Formula	Space group	Functional	Remark	Enthalpy of mixing ΔH_mix from the P2/m end members YSc2InN4 and AlSc2InN4 [meV per atom]
YAlSc4In2N8	No. 12	WC	doubtful: it includes the strain energy of another functional's geometry	28.33